Computed values

Within HSE06 ΔSCF on r2SCAN+rVV10 geometries, a C atom (in a molecule with no bond to the surface; bonded to 2 H, C and Si) of intact adsorbed Si(nPr)(OMe)3 on amorphous SiO2 with 4.1 OH groups/nm² (adsorbed at a surface density of 0.69 × 10¹⁴ per cm²) (remark: its lab check passed, but had no case like this; one small patch, and a learned potential made the glass; the surface is metastable, as it has a lower form) is found to have a core-level C 1s binding energy (from the vacuum level of the adsorbate-free surface, calibrated to one measured line) of 289.57 eV.

*CH3CH(CH3)NC(CH3)O → *CH3CH(CH2)NC(CH3)O + *H over Co(0001) was studied in harmonic transition-state theory on r2SCAN+rVV10//rev-vdW-DF2 (remark: the same calculation in rev-vdW-DF2 missed its lab check on barriers), where its log10 of the forward rate constant in s⁻¹ (200 °C) equals 3.4, its log10 of the forward rate constant in s⁻¹ (300 °C) equals 5.0, its log10 of the forward rate constant in s⁻¹ (400 °C) equals 6.1 and its log10 of the backward rate constant in s⁻¹ (300 °C, per site at unit coverages) equals 4.7.

Within r2SCAN+rVV10, the reaction SiH2* → SiH* + H* (decomposition of an adsorbed fragment; the group's H moves to a surface Ge atom that is bonded to its site) bridging neighbouring atoms of two dimers in one row (Si and Si) on otherwise clean Si0.5Ge0.5(001)-(2×1) strained to the Si lattice constant (−2.0%) (2.36 nm² surface cell) (remark: not checked against measurements; one random arrangement of the alloy; the reference surface relaxed to a lower form) is found to have a reaction energy of 0.50 eV and a reaction energy (to the product, at the best site found) of -0.11 eV.

t-ZrO2:Y (P42/nmc) with 6.25% Y on the cation sublattice and 1.56% charge-compensating V_O on the O sublattice (relaxed lattice parameters and positions (zero stress), one Zr30Y2O63 SQS, no configurational averaging) was studied in r2SCAN+rVV10 (remark: this method missed its lab check), where its mean static permittivity (at fixed strain) equals 40.9, its lowest principal static permittivity (at fixed strain) equals 20.8, its middle principal static permittivity (at fixed strain) equals 50.4 and its highest principal static permittivity (at fixed strain) equals 51.4.

the gas-phase dissociation SiMe2(nPr) → SiMe2 + nPr was studied in r2SCAN-D4//ωB97X-D3(BJ) (remark: not checked against measurements), where its bond dissociation energy at 0 K equals 2.61 eV.

Within PBE0-D3(BJ)//ωB97X-D3(BJ), the oxidative addition Co(CH2CHCH2)(CO)2(g) + H2O(g) → CoH(CH2CHCH2)(OH)(CO)2(g) (remark: the same calculation in ωB97M-V missed its lab check on transition metals' reaction enthalpies; a species has a lower, rearranged form) is found to have a reaction enthalpy at 298 K of 101.0 kJ/mol.

Within GGA-PBEsol, the (100) 180° domain wall in orthorhombic Pca21 Hf0.5Zr0.5O2 (with the tetragonal pattern kept and the polar layers shifted by half a cell, cations ordered in planes that alternate along c, at -3% biaxial strain across the polar axis) (remark: not checked against measurements) is found to have a wall energy of 495.7 mJ/m², a barrier for the whole wall to move one step (with oxygen staying in its cation tetrahedron) of 10.7 mJ/m² and a change in polarization across the wall (with oxygen staying in its cation tetrahedron) of 127.9 μC/cm².

gaseous IrOF⁺ (doublet, cation of: fluorooxoiridium) was studied in ωB97X-D3(BJ), where its zero-point energy equals 0.129 eV.

Within HSE06, the vacancy–vacancy complex (V(O)–V(O)) in HfZrO4 [Pc, no. 7] (polar orthorhombic phase, Hf and Zr in alternate (001) planes, charge -1, spin 1/2, on the O site with 2 Hf and 2 Zr at a mean 2.19 Å and the O site with 2 Hf and 2 Zr at a mean 2.19 Å, about C1 symmetry, nucleus: Hf with 5 O at 2.03 to 2.21 Å, 3.31 Å from the atom with the most spin) (remark: hardly checked against measurements for such a metal; this charge is never the stable one; the isotropic part lacks core polarization) is found to have an isotropic ¹⁷⁷Hf hyperfine coupling a of 71.2 MHz and an axial ¹⁷⁷Hf hyperfine coupling b (A∥ = a + 2b) of 5.04 MHz.

Within PBEsol (partly with r2SCAN force constants) + T-matrix and Boltzmann transport, a W substitutional on In (W(In)) in bixbyite In2O3 (In(C2) site, q = +3, without phonon-carrier scattering, n_def = 1e20 cm⁻³) (remark: the same calculation in r2SCAN missed its lab check on dopants that give free carriers; the defect's scattering is probably a little low) is found to have a reduction of the lattice thermal conductivity at 300 K of 21 % and an added thermal resistivity at 300 K of 21 m K/kW.

Within r²SCAN, InAs (F-43m) with Be on 6.25% of the In sites (1.1×10²¹ cm⁻³) (periodic array of neutral dopants, at the undoped r2SCAN+rVV10 lattice, no spin-orbit coupling) (remark: not checked against measurements) is found to have a band velocity relative to the undoped band's (corrected for the array's band folding, at the Fermi surface) of 0.96, a spectral weight kept by the unfolded band (at the Fermi surface) of 96 %, a share of the band on Be (at the Fermi surface) of 0.8 % and a share of the band on the replaced atom before doping (at the Fermi surface) of 1.7 %.

A neutral In atom on Ga's site in clean GaN(10-10) under +3.0% biaxial strain (1.40 nm² surface cell) was studied in r2SCAN+rVV10, where its Bader charge of the In atom (in the top atomic layer) equals 1.46 e, its Bader charge of the In atom (in the second atomic layer) equals 1.59 e, its Bader charge of the In atom (in the third atomic layer) equals 1.53 e, its Bader charge of the In atom (in the fourth atomic layer) equals 1.57 e and its Bader charge of the In atom (in the sixth atomic layer) equals 1.57 e.

the gas-phase reaction GeMe3Cl → GeMe2Cl + Me was studied in a collision-limit estimate on PBE0-D3(BJ) (remark: not checked against measurements), where its log10 of an upper bound on the high-pressure rate constant in s⁻¹ (200 °C) equals -17.1, its log10 of an upper bound on the high-pressure rate constant in s⁻¹ (300 °C) equals -10.8 and its log10 of an upper bound on the high-pressure rate constant in s⁻¹ (400 °C) equals -6.4.

Within HSE06 ΔSCF on r2SCAN geometries, an O atom (neighbours Ga at 1.88 Å (which has 5 O), Ga at 1.89 Å (4 O), In at 2.17 Å (5 O)) in In-Ga-O in the amorphous phase (In:Ga at. ratio 1:1) (melt-quench model no. 1, without defects) (remark: not checked against measurements; a learned potential made the glass) is found to have a core-level O 1s binding-energy shift (relative to its element's mean in the defect-free film) of -0.02 eV.

Sn on Y's site in rhombohedral YOF [R-3m] was studied in r²SCAN, where its Bader charge of the Sn atom (defect charge +1) equals 2.55 e and its Bader charge of the Sn atom (defect charge -1) equals 1.50 e.

Within PBE0-D3(BJ)/SMD//B3LYP-D4 with no outer waters, the aqueous conversion of [MoO(OH)3(H2O)] (distorted trigonal bipyramidal, doublet) to [MoO(OH)3(H2O)2] (octahedral, doublet) (equation balanced using liquid H2O) (remark: not checked against measurements) is found to have a standard Gibbs energy change at 25 °C of 17.5 kJ/mol.

Within r2SCAN-D4/SMD//B3LYP-D4, the aqueous cleavage of the Si-O bond of SiF-O at a corner of the cage Si4O6, whose other corners bear H (a cluster model of SiO2) by HF (3 additional explicit water molecules, 1 M etchant, associative mechanism) (remark: this method missed its lab check) is found to have a Gibbs energy of the reactant complex relative to the separated reactants (25 °C) of 24.3 kJ/mol, a Gibbs energy of the first transition state relative to the separated reactants (Si-F forms and H transfer, 25 °C) of 34.9 kJ/mol, a Gibbs energy of the intermediate relative to the separated reactants (adduct, 25 °C) of 1.5 kJ/mol, a Gibbs energy of the second transition state relative to the separated reactants (Si-O breaks and H transfer, 25 °C) of -0.6 kJ/mol and a Gibbs energy of the product complex relative to the separated reactants (25 °C) of -60.6 kJ/mol.

Within HSE06, Cl on C's site in 3C-SiC [F-43m] (in its lowest form at each charge) (remark: not checked against measurements) is found to have an isotropic principal value of the elastic dipole (positive if it expands the crystal) (charge +1, Fermi level at the valence band top) of 15.6 eV.

The reaction Ru(tmm)(CO)3 → Ru(tmm)(CO)2* + CO (Ru(tmm)(CO)3 = tricarbonyl(trimethylenemethane)ruthenium) at a full inhibitor layer of 2,2,6,6-tetramethyl-3,5-heptanedione (enol) (bound by Hthd + NH2* → C11H19O2* + NH3; 1.7 per nm²) on amorphous Si3N4 surface with 4.3 NH2 nm⁻² and 4.3 NH nm⁻² (1.16 nm² supercell, gas pressure 10 Pa) was studied in transition-state theory on HSE06-D3(BJ)//r2SCAN+rVV10 (remark: not checked against measurements; from a constrained structure, not a true saddle; its edge-sharing tetrahedra may be unusually reactive; one patch of a glass that a learned potential made; the final products' energy is unknown; the slab has a lower form; with estimated vibrations), where its log10 of the net rate per site in s⁻¹, ignoring competing reactions (150 °C) equals -57.7, its log10 of the net rate per site in s⁻¹, ignoring competing reactions (250 °C) equals -46.7 and its log10 of the net rate per site in s⁻¹, ignoring competing reactions (350 °C) equals -39.2.

Within ωB97M-V//r2SCAN+rVV10, the reaction C-H* + Hf(NMe2)4 → C-Hf(NMe2)3* + HNMe2 (ligand exchange on a hydrogen-ended surface) on diamond(111), with one H on each top C atom (0.88 nm² cell) (remark: not checked against measurements) is found to have a reaction energy (from the separated reactants to the separated products) of 0.97 eV and a reaction energy (from the separated reactants to the separated products, at the best site found) of 0.87 eV.

Complex of one Ni atom on an Si site and one Si vacancy in Ni2Si [Pnma, no. 62] was studied in RPBE + transition-state theory with r2SCAN vibrations (remark: the same calculation in r2SCAN missed its lab check on diffusion in compounds; a lower path may exist), where its log10 of the defect's own diffusion coefficient in cm²/s at 300 °C (along c) equals -19.5.

Within RPBE on rescaled r2SCAN geometries, a free-standing 0.81 nm diameter [100] nanowire of NbAs [I41md] (10 atoms per repeat, as Nb5As5, 300 K, current along the wire) (remark: not checked against measurements; very sensitive to the Fermi level) is found to have a ballistic conductance (Fermi level shifted by -0.2 eV) of 3.22 G₀, a ballistic conductance (Fermi level shifted by -0.1 eV) of 2.06 G₀, a ballistic conductance (Fermi level shifted by +0.1 eV) of 3.80 G₀ and a ballistic conductance (Fermi level shifted by +0.2 eV) of 3.96 G₀.

Within r²SCAN, fluorine substituting for oxygen in amorphous indium gallium zinc oxide (In:Ga:Zn = 3:1:2) (in place of an O atom that was bonded to Zn at 1.93 and 1.94 Å and In at 2.05 Å, Fermi level at the bottom of the conduction band, with 1/2 F2 and 1/2 O2 as references) (remark: a learned potential made the glass; not checked against measurements; one site in one model; in a larger cell the conduction band may take its electrons) is found to have a formation energy (charge -1) of 0.87 eV.

splitting of chemisorbed N(CH3)2 into adsorbed CH3NCH2 and a hydrogen adatom on Si-terminated MoSi2(112) with the tetragonal structure was studied in rev-vdW-DF2, where its C-H distance in the transition state (breaking bond) equals 1.75 Å, its magnitude of the transition state's imaginary frequency (rigid slab) equals 689 cm-1, its net Bader charge on the adsorbate in the transition state equals -0.74 e and its zero-point correction to the forward barrier equals -0.15 eV.

An O atom (of a hydroxyl; neighbours Zn at 2.04 Å (which has 5 O), Zn at 2.09 Å (4 O), In at 2.22 Å (6 O); H at 1.011 Å; 1.01 Å from the defect) at an O vacancy holding two H (charge +2; as one H on metal and a hydroxyl; the missing O was bonded to 2 In and 1 Ga; nearest metals Ga at 1.7 Å, In at 2.1 Å, Zn at 3.2 Å, In at 3.3 Å and Zn at 3.4 Å) in amorphous mixed oxide of indium, gallium and zinc in the atomic proportions 5:1:6 was studied in r²SCAN (remark: not checked against measurements; a learned potential made the glass; without the cell's charged background, about 0.2 eV higher per unit of positive charge; with the core hole its sign may differ), where its initial-state O 1s binding-energy shift (relative to its element's mean in the defect-free film) equals 0.86 eV and its initial-state O 1s binding-energy shift (relative to the same atom without the defect) equals 0.80 eV.

polar orthorhombic (Pca21) HfO2 with Si on 6.25% of the cation sites (clamped to the polar phase's (111) plane at +1% biaxial strain, in its own lowest orientation, one quasi-random Hf30Si2O64 cell) was studied in GGA-PBEsol (remark: not checked against measurements), where its energy relative to the polar Pca21 film equals 0.0 meV per formula unit.

An O atom (bonded to 1 In and 2 Ga; 3.88 Å from the defect) at an O vacancy (charge 0; the missing O was bonded to 3 In and 1 Zn; nearest metals In at 1.7 Å, Zn at 2.0 Å, In at 2.5 Å, In at 2.9 Å and In at 2.9 Å) in amorphous InGaZnO4 of low density (5.53 g/cm³) was studied in r²SCAN (remark: such values missed their lab check; a learned potential made the glass), where its quadrupole coupling C_Q of ¹⁷O equals 6.07 MHz and its field-gradient asymmetry η equals 0.26.

Within r2SCAN+rVV10//rev-vdW-DF2, CH2CCHC(ads) on CoSi(100) with Co/Si termination (remark: the same calculation in rev-vdW-DF2 missed its lab check; the slab's lower magnetic state isn't used) is found to have a formation energy (against CH4(g) and H2(g)) of 5.31 eV.

Within B2GP-PLYP-D3(BJ)//ωB97X-D3(BJ), gas-phase negative ion formation via e⁻ + C2H5Cl → CH3CHCl + H⁻ (parent molecule: chloroethane) (remark: not checked against measurements) is found to have a thermochemical threshold energy at 0 K of 3.52 eV.

Within HSE06, a regular O atom near the interface of amorphous Al2O3 on ZnO(11-20) (0.8 Å into the amorphous Al2O3 from interface 2, total charge +1, reaction: O-H → H on another O, sought towards the channel's middle) (remark: one path at one site in one model; not checked against measurements) is found to have a forward barrier of 1.21 eV.

The reaction ZrI2* + F* + SiI4(g) → ZrI3* + SiFI3(g) at a top Zr atom (originally bonded to 6 F) on (100) crystal plane of beta-phase ZrF4, as a surface (1.54 nm² surface cell) was studied in RPBE//r2SCAN+rVV10 (remark: not checked against measurements), where its reaction energy of the ligand's uptake equals 1.17 eV.

An ordered monolayer of the phosphonic acid C10H6F17O3P (R-PO(OH)2 → RPO3H* + H*, R = 1H,1H,2H,2H-perfluorodecyl, H* on a surface anion) on clean (101) facet of anatase-phase TiO2 (3.45 molecules per square nanometre, with 2 in the computational cell) was studied in rev-vdW-DF2, where its number of gauche bonds in the tails equals 0 per cell, its mean number of bonds to the surface equals 1.5 per molecule and its mean bond length from the molecule's O to the surface's Ti equals 2.02 Å.